DFT results

compound, case, method, remark, "formation energy (against CH4(g), H2O(g) and H2(g)) [eV]"
CH2OH adsorbed on Ir(211) precovered with 1.6 acac per nm², "1.82 nm² cell, acac: acetylacetonate", RPBE//rev-vdW-DF2, the same calculation in rev-vdW-DF2 missed its lab check on clean surfaces; the layer has a lower arrangement that the search missed; the search may have missed a lower arrangement of the layer, 1.14